formula, space group, system, functional, remark, result, experiment
RhSi, "Pnma, #62", "vacancy-mediated migration of Ag, Si-substitutional, in a pair with V_Si, axes chosen so that c > a > b, rich limits at Δμ_i = 0 or zero vacancy formation energy, whichever is reached first, without other compounds", optB86b-vdW on r²SCAN geometries, the same calculation in r2SCAN missed its lab check; diffusion in real samples may be far faster, "activation energy of diffusion with equilibrium vacancies, Rh-rich 1.89 eV; activation energy of diffusion with equilibrium vacancies, Si-rich 3.46 eV", -
amorphous In-Zn oxide (In:Zn = 5:1), -, "In atom (bonded to 5 O and 1 H; to 6 O without the defect; 1.89 Å from the defect) at interstitial H (charge -1; as H on metal; nearest metals In at 1.8 Å, In at 1.9 Å, In at 3.0 Å, In at 3.5 Å and Zn at 3.6 Å)", HSE06 on r²SCAN geometries, "such values missed their lab check, which had only other elements; a learned potential made the glass; usually not the lowest form at this charge; the sign means little, as η is near 1", C_Q(¹¹⁵In) -214 MHz, -
"Ir(111), with a quarter layer of O in fcc hollows (2×2)", -, "band of the bend of OH bonded to two Ir (mixed with the skeletal bend at CH bonded to two C and Ru; the lower in wavenumber of 2 such; one mode per cell) at the reacting site after the step Ru(EtCp)2 → C14H17Ru* + H* (Ru(EtCp)2 dissociates at a C-H bond of an ethyl's CH3), 1.0 nm² cell", r²SCAN+rVV10, not checked against measurements; the product may have lower forms, out-of-plane IR intensity per cell 0.1 km/mol, -
HfZrO4, "Pc, #7", "W_{Hf}, polar orthorhombic phase, Hf and Zr in alternate (001) planes, charge +1, spin 1/2, about C1 symmetry, nucleus: Zr with 7 O at 2.03 to 2.28 Å, 3.49 Å from the atom with the most spin", HSE06, -, integrated spin magnetization in the atom's Voronoi volume 0.002 electrons; s-orbital spin population in the atom's PAW sphere 0.001 electrons; d-orbital spin population in the atom's PAW sphere 0.001 electrons, -
bare Ag(111) surface, -, "ordered monolayer of the phosphonic acid C18H39O3P (R-PO(OH)2 → RPO3* + H2, R = octadecyl), 3.47 × 10¹⁴ molecules/cm², 1 per cell", r²SCAN+rVV10 on rev-vdW-DF2 geometries, this kind of calculation missed its lab check; such changes were mostly too negative, ΔΦ 0.26 eV, -
zinc-blende CdTe, F-43m, Sb on Te's site, DD-RSH-CAM, "spin-orbit coupling matters here, and is left out; a lower state may be missing; this method missed its lab check", ε(0/+1) − E_v 0.21 eV; E_c − ε(0/+1) 1.75 eV; ε(-1/0) − E_v 0.60 eV; E_c − ε(-1/0) 1.36 eV, "CdTe (F-43m): defect level above the valence band 0.29 eV (single crystal, for Sb, acceptor, Te site, Hall effect and PL)"
product complex of the vapor-phase ligand redistribution WHCl4 + AlH3 → WH2Cl3 + AlH2Cl, -, doublet spin state, PW6B95-D3(BJ)//ωB97X-D3(BJ) (ωB97X-V for some structures), not checked against measurements; strong spin-orbit coupling is left out, relative enthalpy ΔH at 298 K (isolated reactants taken as zero) -229.8 kJ mol⁻¹, -
monoclinic Ga2O3, -, "N_{O}, defect charge 0, O site with coordination number 3, local symmetry Cs", PBEsol at r²SCAN's lattice, -, "interatomic distance d_N–Ga from the defect N, averaged over 3 adjacent Ga atoms 1.895 angstrom", -